First-principles data

r²SCAN predicts that Li2CeTmSe4 (P2/m) has an electron effective mass of 0.63 m_e.

r²SCAN gives GeSi (P2₁) an electron effective mass of 0.29 m_e.

r2SCAN+rVV10 predicts that Rb₃BiSc₂Se₆ (C2/m) has an electron effective mass of 1.50 m_e.

r²SCAN predicts that In₁₁Sb₃O₂₄ (P1) has an electron effective mass of 0.21 m_e.

r2SCAN+rVV10 predicts that K3InI4 (Cmmm) has an electron effective mass of 0.58 m_e.

r2SCAN+rVV10 gives Cs₃ScS₃ (C2/m) an electron effective mass of 1.60 m_e.

r²SCAN predicts that RuGe4P4 (P1) has an electron effective mass of 0.30 m_e.

r2SCAN+rVV10 predicts that C₁₂H₂₂N₄O₂ (Fdd2) has an electron effective mass of 5.10 m_e.

r²SCAN predicts that Rb₂Zn₅As₄ (Cmcm) has an electron effective mass of 0.16 m_e.

r2SCAN+rVV10 gives Cd₅O₄(OH)₂ (P-3m1) an electron effective mass of 0.22 m_e.

r2SCAN+rVV10 gives CsLiPuCl₄ (P2₁/m) an electron effective mass of 29.00 m_e.

r2SCAN+rVV10 gives CsTlSn2F6 (Amm2) an electron effective mass of 0.89 m_e.